Calculated properties

At the r2SCAN+U+rVV10 level, InMnCl3 (space group C2/m, no. 12) shows a volume of 28 Å³/atom.

According to r2SCAN, ScMn3Mg2S8 (space group C2/m, no. 12) has a formation energy of -1.3 eV/atom.

According to r2SCAN, Ag4CaBa3 (space group P4/mmm, no. 123) has a resistivity times mean free path along worst axis of 17.7 ×10⁻¹⁶ Ω m².

At the r2SCAN level, RbBiP4O12 (space group C2/c) shows a field gradient Vzz (Rb) of -2.86 ×10²¹ V/m², a field gradient's asymmetry (Rb) of 0.74, a quadrupole coupling size (Rb) of 9.24 MHz, a highest NQR line (Rb) of 5.03 MHz, a field gradient Vzz (Bi) of 5.73 ×10²¹ V/m² and a field gradient's asymmetry (Bi) of 0.58.